r2SCAN meta-GGA predicts that Mg2Pt3Ge (space group P63/mmc) has a bandwidth of hyperbolic dispersion of 0.00 eV and a mean imaginary dielectric constant ε₂ due to interband transitions at wavelengths of 800 to 2500 nm of 34.
r2SCAN meta-GGA predicts that Zr4Ru7Si6 (zirconium ruthenium silicide) (space group Im-3m) has a ΔEf of -0.8 eV per atom.
r2SCAN meta-GGA gives SiO2 (space group I-42d) a conduction-band density-of-states effective mass of 0.55 m₀, a CB effective density of states at room temperature of 1e+19 per cm³, an E_CB2 − E_CB1 of 3.11 eV, an effective mass of holes of 4.3 m₀, a valence band DOS mass of 6.6 m₀ and an effective density of states for holes at room temperature of 4.3e+20 per cm³.
r2SCAN meta-GGA gives Pt2AuZn3 intermetallic (space group P4/mmm) an atomic volume of 15 Å^3/atom.